## KCr(C2O4)2·2H2O in C2/m, #12
r²SCAN+U results
mean Cr spin magnetic moment including the spin polarization it induces: 3 Bohr magnetons

## LaCuAsP in Imm2
DFT (r2SCAN) results
5d orbital population per La atom (occupied states): 2.1
4f orbital population per La atom (occupied states): 0.2
La 4f-band center vs. EF (occupied states): -1.93 eV
3d orbital population per Cu atom (occupied states): 9.6
Cu 3d-band center vs. EF (occupied states): -3.80 eV
4s orbital population per As atom (occupied states): 1.6

## Rb3K3Te2S4 in P-62m, #189
hybrid DFT (HSE06) results
calculated minimum direct band gap: 1.73 eV
calculated energy gap including spin-orbit interaction: 0.99 eV
calculated minimum direct band gap with spin-orbit coupling: 1.74 eV

## L12 Fe3Ga
DFT (r2SCAN) results
remark: metallic, and in good metals electrons carry most of the heat
electronic contribution to the thermal conductivity (WF law, PBEsol, 300 K): 33 W/m-K
Pugh ratio (K/G): 2.82
longitudinal sound velocity vL: 5.61 km s⁻¹
transverse sound velocity: 2.76 km s⁻¹
mean sound speed: 3.09 km s⁻¹
Debye temperature: 402 K
κph,min: 1.2 W/m-K

## CsSrYBr6 in P-31c, #163
hybrid DFT (HSE06) results
calculated Eg: 5.91 eV

## Cs2MnI2Cl2 in C2/m
r²SCAN+U+rVV10 results
absolute local spin moment on Mn including SOC: 4.36 Bohr magnetons

## Hf2Zn3In in Fmmm, #69
DFT (r2SCAN) results
5d orbital population per Hf atom (occupied states): 3.5
Hf 5d-band center vs. EF (occupied states): -2.01 eV
3d orbital population per Zn atom (occupied states): 9.9
Zn 3d-band center vs. EF (occupied states): -7.45 eV
5s orbital population per In atom (occupied states): 1.2
In 5s-band center vs. EF (occupied states): -6.68 eV

## SrSe4Br6 in P-1, #2
r²SCAN+rVV10 results
mean Bader atomic volume of strontium: 19.9 Å^3
mean Bader atomic volume of selenium: 23.4 Å^3
mean Bader atomic volume of bromine: 38.0 Å^3